Simulation summary

Crystal, System, Theory, Remark, Result
amorphous Ga-Zn oxide (Ga:Zn = 2:1), "O atom (bonded to 2 Ga and 2 Zn at 1.85 to 2.27 Å), defect-free, quenched sample 5", r2SCAN with semicore states, such values missed their lab check; a learned potential made the glass, quadrupole coupling C_Q of ¹⁷O -3.32 MHz
fluorite calcium fluoride, "diffusion of Ca-site Al via Ca vacancies, path: the lowest for long-range travel, charge -1", DFT-HSE06, a rival form or path lies close; not checked against measurements, migration volume (positive if pressure raises the barrier) 7.1 Å³; slope of the migration barrier with tensile biaxial strain in the (001) plane (minimum over orientations) -103 meV/%; slope of the migration barrier with tensile biaxial strain in the (001) plane (maximum over orientations) 30 meV/%; slope of the migration barrier with tensile strain under uniaxial stress along [110] (minimum over orientations) -82 meV/%; slope of the migration barrier with tensile strain under uniaxial stress along [110] (maximum over orientations) 98 meV/%
isolated slab with 6 metal-atom layers built from bulk P21/c ZrO2 in the (001) orientation, "2×1 cell, bare, 1 Zn on Zr sites and 1 O vacancy per 54 Å² cell, dopants in the outermost cation layer", LDA on r2SCAN+rVV10 geometries, not checked against measurements, solution energy (taking up wurtzite ZnO and giving off monoclinic ZrO2) -0.181 eV per Zn; change on doping in the vacuum-level step (face near the dopants minus far face) -0.53 eV
the aqueous cleavage of the Ga-O bond of GaCl2(H2O)-OGa(OH)2(H2O) (a cluster model of Ga2O3) by HF with H3O⁺, "3 further explicit waters, etchant at 1 mol/L, its parts already together, a path on which the metal first binds the new group", ωB97M-V/SMD//B3LYP-D4, "this method missed its lab check; rough, as its top isn't a saddle; the metal has fewer neighbors than in many solids, so may react far more easily than its film; the metal may hold too few waters; ωB97M-V's barriers on metals are below measured ones; forms with a further bridge, which can be much lower, were left out", gas-phase electronic part of the Gibbs energy barrier at 25 °C 109.1 kJ/mol; continuum solvation part of the Gibbs energy barrier at 25 °C -93.8 kJ/mol; zero-point part of the Gibbs energy barrier at 25 °C 2.1 kJ/mol; thermal enthalpy part of the Gibbs energy barrier at 25 °C -6.2 kJ/mol; entropic (-TΔS) part of the Gibbs energy barrier at 25 °C 12.3 kJ/mol